Ba2 Pb1 Si1 Zn2 (P-6m2), [1-100]–[11-20] shear strain: +2.25% by DFT-PBEsol => DOS near E_F (about ±0.2 eV) 0.365 states/eV per atom, strain energy 1.406 meV/atom, τ 0.653 GPa
Cd1 Ga1 Sb1 Te1 (R3m), cell parameters taken from HgGaSbTe by DFT-r2SCAN => theoretical lowest direct band-gap energy E_dir 0.245 eV
Ag2 Si1 Sn1 Sr1 (I4mm) by DFT-HSE06 => E_form -0.3 eV/atom
Ga1 In3 S6 (R3) by DFT-PBEsol => theoretical lowest direct band-gap energy E_dir 0.613 eV
RaAuOF (P4/nmm) by DFT-r2SCAN => theoretical bandgap 0.0 eV
O7 Sc2 Sn2 (C2/m) by DFT-HSE06 => maximum zone-centre vibrational frequency of the computational cell 978.8 1/cm
O1 Ti6 (P-31m), -2% (11-20) biaxial strain by DFT-HSE06 => theoretical bandgap 0.0 eV
Ag5 Sn1 (C2), -2% (100) biaxial strain by r2SCAN+SOC => DOS near E_F (about ±0.2 eV) 0.267 states/eV per atom
Cu1 Nb1 Ru1 (P6_3/mmc), cell parameters taken from NbRuIr by DFT-PBEsol => mean nearest-neighbor separation 2.594 Å, Cu-site bond length averaged over the 11 nearest neighbours 2.752 Å
kesterite copper cadmium germanium sulfide (I-4) by PBEsol+D3 => hole eff. mass (directional harmonic avg.) 0.227 m0
C1 Hf3 O2 (Immm), +2% (001) biaxial strain by CHGNet 0.3.0 (machine-learned potential) => lowest optical phonon frequency at Γ (imaginary shown as negative) -142.1 1/cm
La1 N1 Rh2 Si2 (I4/mmm), (100) biaxial strain, ε_∥ = +4.5%, ε_⊥ = 0 by OFR2 => DOS near E_F (about ±0.2 eV) 0.413 states/eV per atom, strain energy 73.03 meV/atom, ⟨σ_∥⟩ (tension positive) 15.06 GPa
Lu1 Na1 O6 P2 (R3) by GAM => mean high-frequency relative permittivity 3.659, zero-frequency electronic refractive index (directional average) 1.913
C5 Mo2 Nb1 W2 (P3m1) by MACE-MPA-0 (machine-learned potential) => second-order elastic constant C44 132.4 GPa, Voigt-Reuss-Hill Poisson ratio ν_VRH 0.318, polycrystalline P-wave velocity 7.476 km s⁻¹, polycrystalline transverse sound velocity 3.860 km s⁻¹, Debye characteristic temperature from elastic data 586.9 K
F5 Na2 O1 P1 (Imm2) by MS1 => theoretical bandgap 5.3 eV
Ga1 Ge2 Sb1 (I-42d), 6 GPa by DFT-r2SCAN => dilatation ΔV/V -8.157 %